{"formula": "amorphous SiO2 with 4.1 OH per nm²", "case": "reaction O-[C4H12NSi]* + Hf(NMe2)4 → O-Hf(NMe2)3* + [C4H12NSi]NMe2 (Hf(NMe2)4 = tetrakis(dimethylamido)hafnium) at a full inhibitor layer of bis(dimethylamino)dimethylsilane (bound by SiMe2(NMe2)2 + H* → SiC4H12N* + C2H7N; 2.1 per nm²), 1.45 nm² cell, gas at 10 Pa", "xc": "transition-state theory on ωB97M-V//r2SCAN+rVV10", "remark": "not checked against measurements; one patch of a glass that a learned potential made; the slab has a lower form; with estimated vibrations", "base-10 logarithm of the unimolecular rate constant from the adsorbed state in s⁻¹ at 250 °C": -5.5}